First-principles data

We ran DFT (PBEsol) on Pb2HfNbO6 in I4mm and found that its density of states within about 0.2 eV of the Fermi level is 0.398 states/eV per atom.
When ReSSe in R3m is calculated with optB88-vdW, the formation energy is -0.3 eV per atom.